Compound; Symmetry; Case; Method; Remark; Result
CdCsAs; C2/m; -; PBEsol; doubtful; direction-averaged hole mass mh (harmonic mean) 0.328 m_e
Al2SiTe; I-42d; -; r2SCAN; -; direction-averaged hole mass mh (harmonic mean) 0.271 m_e
AlScYN3; P3m1; -1% [0001] uniaxial strain; LAK; -; "direction-averaged hole mass mh (harmonic mean) 0.448 m_e; ΔE vs. the undeformed cell 1.493 meV per atom; tension-positive uniaxial stress -4.084 GPa"
AgCuN2C2O2; C2/m; -; r2SCAN+D3(BJ); -; "direction-averaged hole mass mh (harmonic mean) 1.038 m_e; frequency of the highest optical mode at Γ in the computed cell 2188 1/cm"
ordered Mg0.5Zn0.5SnAs2; I-4; -; r2SCAN; -; direction-averaged hole mass mh (harmonic mean) 0.130 m_e
ordered Na1.5Li0.5SrO2; Cm; -; PBEsol; doubtful; direction-averaged hole mass mh (harmonic mean) 1.566 m_e
ScLaRb2S4; P-3m1; -; r2SCAN; -; direction-averaged hole mass mh (harmonic mean) 2.207 m_e
ordered Ba0.5Sr1.5MgSb1.5As0.5; Cm; -; PBEsol; -; "direction-averaged hole mass mh (harmonic mean) 0.490 m_e; arithmetic mean of the Voigt and Reuss shear moduli 20.34 GPa; isotropic Young's modulus in the Voigt–Reuss–Hill (VRH) scheme 51.33 GPa; frequency of the highest optical mode at Γ in the computed cell 246.5 1/cm; BaSr3Mg2Sb4–BaSr3Mg2As4 mixing energy (Cm endmembers as reference) 3.622 meV per atom; VRH Poisson's ratio 0.262"
ScIn2N3; Immm; -; PBEsol; -; "direction-averaged hole mass mh (harmonic mean) 0.426 m_e; arithmetic mean of the Voigt and Reuss shear moduli 105.2 GPa; isotropic Young's modulus in the Voigt–Reuss–Hill (VRH) scheme 266.2 GPa; VRH Poisson's ratio 0.265; longitudinal sound velocity vl (polycrystalline) 6.756 km s⁻¹"
OsKF6; R-3m; -; PBEsol; doubtful; direction-averaged hole mass mh (harmonic mean) 6.357 m_e
Hf2SiS6; P-31m; -; r2SCAN+D3(BJ); -; "direction-averaged hole mass mh (harmonic mean) 0.797 m_e; frequency of the highest optical mode at Γ in the computed cell 396.9 1/cm; SiS2–HfS2 mixing energy (P-3m1 endmembers as reference) 93.45 meV per atom"
ZrSi2C3; Imm2; -; PBEsol; doubtful: the gap is so narrow that the bands may be inverted; direction-averaged hole mass mh (harmonic mean) 0.789 m_e
ordered Na0.5Li1.5SrS2; Cm; -; r2SCAN; -; direction-averaged hole mass mh (harmonic mean) 0.774 m_e
ordered Mg0.5Cd0.25Zn0.25O; P-4m2; -; r2SCAN; -; direction-averaged hole mass mh (harmonic mean) 0.861 m_e
AsGaO2S; P4mm; -; vdW-DF2; -; direction-averaged hole mass mh (harmonic mean) 0.648 m_e
ordered In0.8Ga0.2P0.8As0.2; I-4m2; -; r2SCAN; -; direction-averaged hole mass mh (harmonic mean) 0.155 m_e